First-principles data

Formula & Space group & Case & Functional & Remark & Specific surface energy [J m-2] \\
\hline
Nb$_3$WMo$_2$ intermetallic & Cm, monoclinic & (010) slab, 8.0 Å film & HSE06 hybrid DFT & doubtful: it includes the strain energy of another functional's geometry & 3.38 \\
BGaInSb$_3$ (100) surface & Imm2, orthorhombic & 6.2 Å film & HSE06 hybrid DFT & doubtful: it includes the strain energy of another functional's geometry & 0.53 \\
Pt5Ni4 & C2/m & (100) surface, 8.0 Å film & MEAM (force field) & - & 1.88 \\
CdPb$_2$Se$_2$Te (010) surface & Immm, orthorhombic & 9.1 Å film & r2SCAN+rVV10+SOC & doubtful: it includes the strain energy of another functional's geometry & 0.40 \\